{"formula": "W-substituted SnO2 (P42/mnm, 3.12% of the Sn sublattice, dopant concentration 8.6×10²⁰ cm⁻³)", "case": "neutral dopants arranged periodically, fixed undoped r2SCAN cell, without spin-orbit interaction", "xc": "LAK on r2SCAN geometries", "remark": "the same calculation in HSE06 missed its lab check", "calculated ΔEg (undoped host, same electron density, jellium background) [eV]": -0.001, "increase in the optical gap ΔEg,opt (undoped host, equal electron density in jellium) [eV]": 1.239, "optical mass of the pristine host at the same free-electron density with compensating jellium [m₀]": 0.381, "unscreened plasma energy Ep of the undoped host with an equal conduction-electron density on a uniform positive background [eV]": 1.77}
{"formula": "InGaZnO4 (space group R3m) doped with 3.1×10²¹ cm⁻³ Sc on 25% of the Zn sites", "case": "crystalline, separate Ga and Zn layers, periodic dopants (q = 0), undoped r2SCAN cell, w/o SOC", "xc": "TASK on r2SCAN geometries", "remark": "the same calculation in HSE06 missed its lab check", "calculated ΔEg (undoped host, same electron density, jellium background) [eV]": -0.074, "increase in the optical gap ΔEg,opt (undoped host, equal electron density in jellium) [eV]": 1.866, "optical mass of the pristine host at the same free-electron density with compensating jellium [m₀]": 0.649, "unscreened plasma energy Ep of the undoped host with an equal conduction-electron density on a uniform positive background [eV]": 2.55}
{"formula": "V-substituted 2H-WS2 (P63/mmc, 2% of W replaced, N_V = 3.7×10²⁰ cm⁻³)", "case": "ordered uncharged dopants in a bulk layered crystal, r2SCAN+rVV10-optimized lattice of the undoped material, spin-orbit effects ignored", "xc": "TASK on r2SCAN+rVV10 geometries", "remark": "the same calculation in HSE06 missed its lab check", "calculated hole-induced band gap change in the pristine host (jellium model, equal carrier density) [eV]": 0.003, "optical effective mass for the same hole doping modelled by a uniform neutralising background instead of dopants [m₀]": 0.686, "unscreened plasma energy Ep of the host crystal with the same hole density compensated by jellium instead of dopant ions [eV]": 0.859}
{"formula": "Be-doped InAs (F-43m, 2.8×10²⁰ cm⁻³, 1.56% of In sites substituted)", "case": "periodic impurity array (q = 0), undoped r2SCAN+rVV10 latt. params., w/o SOC", "xc": "TASK on r2SCAN geometries", "remark": "the same calculation in HSE06 missed its lab check", "calculated hole-induced band gap change in the pristine host (jellium model, equal carrier density) [eV]": 0.006, "upward shift of the absorption onset energy (pristine host, same hole density, uniform neutralising background) [eV]": 0.251, "optical effective mass for the same hole doping modelled by a uniform neutralising background instead of dopants [m₀]": 0.452, "unscreened plasma energy Ep of the host crystal with the same hole density compensated by jellium instead of dopant ions [eV]": 0.920}
{"formula": "ZnO (P63mc) with Ga on 2.78% of the Zn sites (1.2×10²¹ cm⁻³)", "case": "periodic array of neutral dopants, at the undoped r2SCAN lattice, no spin-orbit coupling", "xc": "LAK on r2SCAN geometries", "remark": "the same calculation in HSE06 missed its lab check", "calculated ΔEg (undoped host, same electron density, jellium background) [eV]": -0.009, "increase in the optical gap ΔEg,opt (undoped host, equal electron density in jellium) [eV]": 1.313, "optical mass of the pristine host at the same free-electron density with compensating jellium [m₀]": 0.469, "unscreened plasma energy Ep of the undoped host with an equal conduction-electron density on a uniform positive background [eV]": 1.86}
{"formula": "SnO2:Cl (P42/mnm, 2.08% of the O sublattice, [Cl] = 1.1×10²¹ cm⁻³)", "case": "periodic impurities in the neutral charge state, lattice vectors from r2SCAN before doping, defect point group C2v, SOC off", "xc": "TASK on r2SCAN geometries", "remark": "the same calculation in HSE06 missed its lab check; another form is close in energy, and other methods may prefer it", "calculated ΔEg (undoped host, same electron density, jellium background) [eV]": -0.021, "increase in the optical gap ΔEg,opt (undoped host, equal electron density in jellium) [eV]": 1.390, "optical mass of the pristine host at the same free-electron density with compensating jellium [m₀]": 0.412, "unscreened plasma energy Ep of the undoped host with an equal conduction-electron density on a uniform positive background [eV]": 1.96}
{"formula": "1.56 at.% Ga-substituted Ge (Fd-3m, impurity density 6.8×10²⁰ cm⁻³)", "case": "periodic charge-neutral doping, pristine r2SCAN lattice constants, SOC not included, using the L-valley conduction band edge", "xc": "HSE06 on r2SCAN geometries", "remark": "this method missed its lab check; the band edge that is followed isn't the host's outermost in this method", "calculated hole-induced band gap change in the pristine host (jellium model, equal carrier density) [eV]": -0.015}
{"formula": "3C-SiC (F-43m) with Ga on 3.7% of the Si sites (1.8×10²¹ cm⁻³)", "case": "periodic array of neutral dopants, at the undoped r2SCAN lattice, no spin-orbit coupling", "xc": "LAK on r2SCAN geometries", "remark": "the same calculation in HSE06 missed its lab check", "calculated hole-induced band gap change in the pristine host (jellium model, equal carrier density) [eV]": 0.049, "optical effective mass for the same hole doping modelled by a uniform neutralising background instead of dopants [m₀]": 0.718, "unscreened plasma energy Ep of the host crystal with the same hole density compensated by jellium instead of dopant ions [eV]": 1.85}
{"formula": "Hf-doped In2O3 (Ia-3, 9.5×10²⁰ cm⁻³, 3.12% of In sites substituted)", "case": "r2SCAN cell dimensions of the dopant-free crystal, periodic neutral dopants on 6-coordinate sites with O ligands, local point group 2, spin-orbit effects excluded", "xc": "r2SCAN meta-GGA", "remark": "the same calculation in HSE06 missed its lab check; another form is close in energy, and other methods may prefer it", "calculated ΔEg (undoped host, same electron density, jellium background) [eV]": -0.020, "increase in the optical gap ΔEg,opt (undoped host, equal electron density in jellium) [eV]": 1.206, "optical mass of the pristine host at the same free-electron density with compensating jellium [m₀]": 0.388, "unscreened plasma energy Ep of the undoped host with an equal conduction-electron density on a uniform positive background [eV]": 1.84}
{"formula": "3C-SiC:Bi (F-43m, [Bi] = 3.0×10²¹ cm⁻³, 6.25% of Si sites)", "case": "neutral dopants arranged periodically, fixed undoped r2SCAN cell, without spin-orbit interaction", "xc": "r2SCAN meta-GGA", "remark": "the same calculation in HSE06 missed its lab check", "calculated ΔEg (undoped host, same electron density, jellium background) [eV]": -0.027, "optical mass of the pristine host at the same free-electron density with compensating jellium [m₀]": 0.411, "unscreened plasma energy Ep of the undoped host with an equal conduction-electron density on a uniform positive background [eV]": 3.18}
{"formula": "3C-SiC:Bi (F-43m, [Bi] = 1.8×10²¹ cm⁻³, 3.7% of C sites)", "case": "neutral dopants arranged periodically, fixed undoped r2SCAN cell, without spin-orbit interaction", "xc": "TASK on r2SCAN geometries", "remark": "the same calculation in HSE06 missed its lab check", "calculated ΔEg (undoped host, same electron density, jellium background) [eV]": -0.053, "optical mass of the pristine host at the same free-electron density with compensating jellium [m₀]": 0.354, "unscreened plasma energy Ep of the undoped host with an equal conduction-electron density on a uniform positive background [eV]": 2.64}
{"formula": "1.85 at.% Ga-substituted Ge (Fd-3m, impurity density 8.1×10²⁰ cm⁻³)", "case": "periodic charge-neutral doping, pristine r2SCAN lattice constants, SOC not included, using the L-valley conduction band edge", "xc": "HSE06 on r2SCAN geometries", "remark": "this method missed its lab check; the band edge that is followed isn't the host's outermost in this method", "calculated hole-induced band gap change in the pristine host (jellium model, equal carrier density) [eV]": -0.022}
{"formula": "Se-doped GaAs (F-43m, 8.1×10²⁰ cm⁻³, 3.7% of As sites substituted)", "case": "neutral dopants arranged periodically, fixed undoped r2SCAN cell, without spin-orbit interaction", "xc": "HSE06 on r2SCAN geometries", "remark": "this method missed its lab check", "calculated ΔEg (undoped host, same electron density, jellium background) [eV]": -0.040}
{"formula": "InGaZnO4 (R3m) with W on 11.1% of the Ga sites (1.4×10²¹ cm⁻³)", "case": "crystal with Ga and Zn in separate layers, periodic array of neutral dopants, at the undoped r2SCAN lattice, site symmetry m, no spin-orbit coupling", "xc": "r2SCAN meta-GGA", "remark": "the same calculation in HSE06 missed its lab check; another form is close in energy, and other methods may prefer it", "calculated ΔEg (undoped host, same electron density, jellium background) [eV]": -0.002, "increase in the optical gap ΔEg,opt (undoped host, equal electron density in jellium) [eV]": 1.354, "optical mass of the pristine host at the same free-electron density with compensating jellium [m₀]": 0.465, "unscreened plasma energy Ep of the undoped host with an equal conduction-electron density on a uniform positive background [eV]": 2.01}
{"formula": "3C-SiC (F-43m) with Al on 1.56% of the Si sites (7.6×10²⁰ cm⁻³)", "case": "periodic array of neutral dopants, at the undoped r2SCAN lattice, no spin-orbit coupling", "xc": "r2SCAN meta-GGA", "remark": "the same calculation in HSE06 missed its lab check", "calculated hole-induced band gap change in the pristine host (jellium model, equal carrier density) [eV]": 0.019, "optical effective mass for the same hole doping modelled by a uniform neutralising background instead of dopants [m₀]": 0.690, "unscreened plasma energy Ep of the host crystal with the same hole density compensated by jellium instead of dopant ions [eV]": 1.23}
{"formula": "InGaZnO4 (R3m) with Ti on 6.25% of the Zn sites (7.7×10²⁰ cm⁻³)", "case": "crystal with Ga and Zn in separate layers, periodic array of neutral dopants, at the undoped r2SCAN lattice, no spin-orbit coupling", "xc": "LAK on r2SCAN geometries", "remark": "the same calculation in HSE06 missed its lab check", "calculated ΔEg (undoped host, same electron density, jellium background) [eV]": 0.020, "increase in the optical gap ΔEg,opt (undoped host, equal electron density in jellium) [eV]": 1.433, "optical mass of the pristine host at the same free-electron density with compensating jellium [m₀]": 0.496, "unscreened plasma energy Ep of the undoped host with an equal conduction-electron density on a uniform positive background [eV]": 2.06}